HfZrN in #10 by HSE → formation energy -1.30 eV per atom
YPtSiGe in #38, m/n superlattice, m = 1, n = 1 by r²SCAN → formation energy -0.96 eV per atom